DFT results

A (2 0 -1)-oriented surface of Zr₈C₃O₂ (C2/m) was studied in r²SCAN, where its surface formation energy equals 1.89 J m⁻².